First-principles data

| Crystal | Case | Theory | Remark | Thermodynamically stable charge state with EF at the valence band maximum of amorphous InGaZnO₄ [e] | q at EF = E_CBM of amorphous InGaZnO₄ [e] |
|---|---|---|---|---|---|
| an O vacancy near the interface of amorphous Al2O3 on amorphous InGaZnO4 | 6.6 Å into the amorphous InGaZnO4 from interface 2 | HSE06 hybrid DFT | one site in one model; shallow levels aren't counted; includes a wider rearrangement of the stack; a lower structure may be missing | 2 | 0.00 |
| V_O–H complex near the a-SiO₂/a-InGaZnO₄ interface | 5.6 angstroms inside the SiO₂ (amorphous) from interface 1 | HISS | one site in one model; shallow levels aren't counted; the passivant doesn't stay bonded at the defect; its depth differs with its charge | 3 | 1 |